According to r²SCAN+rVV10, RhSbTeO6 (P-31c, no. 163) has a magnetic moment of 0.0 μB per atom.

At the r²SCAN+rVV10 level, SnReCl6 (P-31c, no. 163) shows a magnetic moment of 0.0 μB per atom.

At the r²SCAN+rVV10 level, NiS2 (Pnnm, no. 58) shows a magnetic moment of 0.0 μB per atom.

At the r²SCAN+D4 level, Bi2ZnTiO6 (C2/m, no. 12) shows a magnetic moment of 0.0 μB per atom.

At the r2SCAN level, VCoB4 (P6/mmm, no. 191) shows a magnetic moment of 0.0 μB per atom.

According to r2SCAN, LaYGa2O6 (Pmn21, no. 31) has a magnetic moment of 0.0 μB per atom.

At the r²SCAN+rVV10 level, LaYHfSe5 (P21/m, no. 11) shows a magnetic moment of 0.0 μB per atom.

At the r2SCAN level, MgAl2SiO6 (Pnma) shows a magnetic moment of 0.0 μB per atom.